Crystal  Space group  System  Functional  Volume per atom [Å3/atom]
Ga2Al3O8  C2/m  -2% biaxial strain in the (010) plane  SevenNet-0 (machine-learned potential)  9.8